When MgZrCu3 [#63] is calculated with r²SCAN, the average Bader charge of Mg is 1.48 e, the average Bader charge of Zr is 1.35 e and the average Bader charge of Cu is -0.94 e.
When La2MgPt6B [#166] is calculated with r²SCAN, the average Bader charge of La is 1.67 e, the average Bader charge of Mg is 1.56 e, the average Bader charge of Pt is -0.88 e and the average Bader charge of B is 0.36 e.
We ran r2SCAN+rVV10 on Rb2NaMgBr5 [#36] and found that its average Bader charge of Rb is 0.84 e, its average Bader charge of Na is 0.86 e, its average Bader charge of Mg is 1.72 e and its average Bader charge of Br is -0.85 e.
We ran r2SCAN+rVV10 on C5H10N2S5 [P-1] and found that its average Bader charge of C is 0.15 e, its average Bader charge of H is 0.15 e, its average Bader charge of N is -1.29 e and its average Bader charge of S is 0.06 e.
When LiSrLa3FeO8 [#38] is calculated with r2SCAN+U, the average Bader charge of Li is 0.89 e, the average Bader charge of Sr is 1.59 e, the average Bader charge of La is 2.11 e, the average Bader charge of Fe is 1.88 e and the average Bader charge of O is -1.34 e.
We ran r2SCAN+rVV10 on ordered Na0.5Li0.5TlCl2 [#74] and found that its average Bader charge of Na is 0.88 e, its average Bader charge of Li is 0.93 e, its average Bader charge of Tl is 0.71 e and its average Bader charge of Cl is -0.81 e.
When Rb3Zn2MnF9 [#164] is calculated with r2SCAN+U, the average Bader charge of Rb is 0.90 e, the average Bader charge of Zn is 1.51 e, the average Bader charge of Mn is 1.65 e and the average Bader charge of F is -0.82 e.
When Co6AgP4 [#187] is calculated with r²SCAN, the average Bader charge of Co is 0.22 e, the average Bader charge of Ag is 0.32 e and the average Bader charge of P is -0.41 e.
We ran r²SCAN on La5Pb3Sb [#193] and found that its average Bader charge of La is 1.35 e, its average Bader charge of Pb is -1.77 e and its average Bader charge of Sb is -1.43 e.
We ran r²SCAN on Co3PdN [Pm-3m] and found that its average Bader charge of Co is 0.65 e, its average Bader charge of Pd is -0.54 e and its average Bader charge of N is -1.42 e.
When Zr2NbRu [#123] is calculated with r²SCAN, the average Bader charge of Zr is 1.17 e, the average Bader charge of Nb is -0.68 e and the average Bader charge of Ru is -1.66 e.
We ran r2SCAN+rVV10 on CsGdZnTeSe2 [#63] and found that its average Bader charge of Cs is 0.81 e, its average Bader charge of Gd is 1.84 e, its average Bader charge of Zn is 0.63 e, its average Bader charge of Te is -0.97 e and its average Bader charge of Se is -1.15 e.
When La2Co2PdP4 [#115] is calculated with r²SCAN, the average Bader charge of La is 1.59 e, the average Bader charge of Co is 0.08 e, the average Bader charge of Pd is -0.32 e and the average Bader charge of P is -0.75 e.
We ran r²SCAN on Mg2NiIr5B2 [#127] and found that its average Bader charge of Mg is 1.66 e, its average Bader charge of Ni is 0.25 e, its average Bader charge of Ir is -0.77 e and its average Bader charge of B is 0.14 e.
When ScWCr [Imma] is calculated with r²SCAN, the average Bader charge of Sc is 1.50 e, the average Bader charge of W is -1.30 e and the average Bader charge of Cr is -0.19 e.
When SrCaMnWO6 [F-43m] is calculated with r2SCAN+U, the average Bader charge of Sr is 1.66 e, the average Bader charge of Ca is 1.68 e, the average Bader charge of Mn is 1.58 e, the average Bader charge of W is 3.19 e and the average Bader charge of O is -1.35 e.
We ran r2SCAN+rVV10 on Ba3Sr2CaS6 [#12] and found that its average Bader charge of Ba is 1.44 e, its average Bader charge of Sr is 1.53 e, its average Bader charge of Ca is 1.55 e and its average Bader charge of S is -1.49 e.
We ran r²SCAN on AgMgPO4 [#2] and found that its average Bader charge of Ag is 0.69 e, its average Bader charge of Mg is 1.78 e, its average Bader charge of P is 3.88 e and its average Bader charge of O is -1.59 e.
We ran r²SCAN on Sr2GdRuO6 [#87] and found that its average Bader charge of Sr is 1.63 e, its average Bader charge of Gd is 2.09 e, its average Bader charge of Ru is 2.16 e and its average Bader charge of O is -1.25 e.
When V14Al [#136] is calculated with r²SCAN, the average Bader charge of V is 0.03 e and the average Bader charge of Al is -0.38 e.
We ran r²SCAN on TmPt2Si2 [#139] and found that its average Bader charge of Tm is 1.75 e, its average Bader charge of Pt is -1.39 e and its average Bader charge of Si is 0.52 e.
We ran r²SCAN on NiHf2S4 [#8] and found that its average Bader charge of Ni is 0.32 e, its average Bader charge of Hf is 2.13 e and its average Bader charge of S is -1.14 e.
We ran r2SCAN+rVV10 on C16H13N3O2 [#2] and found that its average Bader charge of C is 0.14 e, its average Bader charge of H is 0.07 e, its average Bader charge of O is -0.49 e and its average Bader charge of N is -0.70 e.
When La2RhIr3Si4 [#115] is calculated with r²SCAN, the average Bader charge of La is 1.57 e, the average Bader charge of Rh is -0.87 e, the average Bader charge of Ir is -1.51 e and the average Bader charge of Si is 0.56 e.